* CdHg5S2Se4 (#1), -0.5% (001) biaxial strain: Stillinger-Weber (force field) energy relative to the unstrained cell 0.391 meV/atom, mean in-plane stress, positive in tension -0.474 GPa
* Na2PdC2 (#164), -3.6% strain applied along the [0001] axis: r2SCAN energy relative to the unstrained cell 29.49 meV/atom, uniaxial stress, positive in tension -15.58 GPa
* ordered In1.5Al0.5O3 (#187), -0.8% strain applied along the [11-20] axis: r2SCAN energy relative to the unstrained cell 0.408 meV/atom, uniaxial stress, positive in tension -1.253 GPa
* ordered Hf0.5Zr0.5V5 (#12), +1.6% (001) biaxial strain: PBEsol (remark: doubtful) energy relative to the unstrained cell 2.401 meV/atom
* Al3BP3As (Pmm2), -1.5% biaxial strain in the (001) plane: mBEEF energy relative to the unstrained cell 4.606 meV/atom, mean in-plane stress, positive in tension -2.657 GPa
* CoPt2Ni (#10), -1.2% (001) biaxial strain: SevenNet-l3i5 (machine-learned potential) energy relative to the unstrained cell 5.497 meV/atom, mean in-plane stress, positive in tension -5.616 GPa
* bulk Janus 3R-MoSSe, (0001) plane strained biaxially by +1.5%, remaining dimensions unchanged: rev-vdW-DF2 energy relative to the unstrained cell 6.140 meV/atom, mean in-plane stress, positive in tension 3.495 GPa
* Mg3N2 (P63/mmc), -2.25% biaxial strain in the (0001) plane: PBEsol energy relative to the unstrained cell 11.83 meV/atom, mean in-plane stress, positive in tension -7.019 GPa
* indium antimonide-IV (#63), +2.4% strain applied along the [100] axis: PET-OMat-S (machine-learned potential) (remark: doubtful: it relaxed to a cell whose proportions differ from the given one's by over 8%) energy relative to the unstrained cell 4.428 meV/atom, uniaxial stress, positive in tension 1.893 GPa
* Cd3HgZn2Te6 (#8), +2% (100) biaxial strain: PET-MAD-S 1.6 (machine-learned potential) energy relative to the unstrained cell 3.494 meV/atom, mean in-plane stress, positive in tension 0.834 GPa
* Ag2CdSiSeTe3 (Cm), -2.4% biaxial strain in the (100) plane: PBEsol energy relative to the unstrained cell 7.609 meV/atom, mean in-plane stress, positive in tension -1.702 GPa
* Al6Si5 (#167), -1.6% (0001) biaxial strain: PBEsol energy relative to the unstrained cell 4.816 meV/atom, mean in-plane stress, positive in tension -2.568 GPa
* Lu2C3N6 (R32), +0.75% biaxial strain in the (10-10) plane: PET-MAD-S 1.6 (machine-learned potential) energy relative to the unstrained cell 0.897 meV/atom, mean in-plane stress, positive in tension 1.142 GPa
* ordered In0.25Ga0.75As0.25Sb0.75 (#160), -1.5% (0001) biaxial strain: PET-OMat-S (machine-learned potential) energy relative to the unstrained cell 4.011 meV/atom, mean in-plane stress, positive in tension -1.456 GPa
* Ba2PbF6 (#71), (010) plane strained biaxially by +1.6%, remaining dimensions unchanged: SevenNet-l3i5+D3(BJ) (machine-learned potential) energy relative to the unstrained cell 4.202 meV/atom, mean in-plane stress, positive in tension 2.096 GPa
* SrPb3S4 (#166), +1% uniaxial deformation along [1-100], cell otherwise fixed: r2SCAN+rVV10 energy relative to the unstrained cell 0.813 meV/atom, uniaxial stress, positive in tension 0.972 GPa
* pyrochlore Lu2Ti2O7 (Fd-3m), -0.5% uniaxial strain along [001]: PBEsol energy relative to the unstrained cell 0.265 meV/atom, uniaxial stress, positive in tension -1.509 GPa
* Sn2GePb5 (Pm), +3% biaxial strain in the (001) plane: r2SCAN (remark: doubtful) energy relative to the unstrained cell 13.63 meV/atom
* NaCaLaF6 (P3), -3% biaxial strain in the (0001) plane: r2SCAN energy relative to the unstrained cell 9.840 meV/atom, mean in-plane stress, positive in tension -4.060 GPa
* Mg3Hf2TiIr3Ga3 (Imm2), +3.6% biaxial strain in the (001) plane, other dimensions held: PET-OMAD-S (machine-learned potential) energy relative to the unstrained cell 35.00 meV/atom, mean in-plane stress, positive in tension 9.193 GPa
* MgTl2SiSe4 (#121), +1% (001) biaxial strain: r2SCAN energy relative to the unstrained cell 0.956 meV/atom, mean in-plane stress, positive in tension 0.555 GPa
* TiSi3C4 (#25), +1% (001) biaxial strain: MS1 energy relative to the unstrained cell 2.320 meV/atom, mean in-plane stress, positive in tension 3.392 GPa
* Heusler ZrPd2Al (#225), +2% (001) biaxial strain: MACE-MPA-0 (machine-learned potential) energy relative to the unstrained cell 1.917 meV/atom, mean in-plane stress, positive in tension 1.082 GPa
* A15 trivanadium silicide, +0.8% strain applied along the [111] axis: MACE-MPA-0 (machine-learned potential) energy relative to the unstrained cell 0.480 meV/atom, uniaxial stress, positive in tension 1.512 GPa